Simulation summary

A Ti vacancy defect in anatase titanium dioxide (I4_1/amd, No. 141) (charge -3, spin 1/2, about C2v symmetry, nucleus: Ti with 6 O at 1.80 to 2.16 Å, 1.98 Å from the atom with the most spin, mean of 2 alike) was studied in r2SCAN on HSE06 geometries (remark: this charge is never the stable one; in a test radical the isotropic part was over 25% off the all-electron value), where its ⁴⁷Ti Fermi contact term a_iso equals 6.65 MHz and its ⁴⁷Ti anisotropic hyperfine coupling b (A∥ = a + 2b) equals -0.22 MHz.